Simulation summary

DFT-LDA run on InGaSe2, two-dimensional structure (remark: doubtful) finished: ionization energy = 5.88 eV
DFT-LDA run on spinel CdAl2Se4 finished: hole mass (harmonic mean over directions) = 0.565 m_e
GFN1-xTB (tight binding) run on monoclinic ZrTi3O8 (P2/m), +1.5% equibiaxial strain in (100) finished: hole mass (harmonic mean over directions) = 0.904 m_e, energy relative to the unstrained cell = 3.324 meV/atom, mean in-plane stress, positive in tension = 3.591 GPa
PET-OMAD-S (machine-learned potential) run on tetragonal Pt2AgZn (P4/mmm) finished: elastic constant C44 = 74.62 GPa, Poisson's ratio (Hill average) = 0.369, longitudinal speed of sound in a polycrystal = 3.946 km/s, transverse speed of sound in a polycrystal = 1.796 km/s, elastic Debye temperature = 245.5 K